At the r2SCAN, of the electrons alone, at long wavelengths level, wurtzite MgTe shows a birefringence of 0.022 and a refractive index of 2.226. At the r2SCANh, of the electrons alone, at long wavelengths level, SrGaTaO5 in C2/c shows a birefringence of 0.052 and a refractive index of 1.926.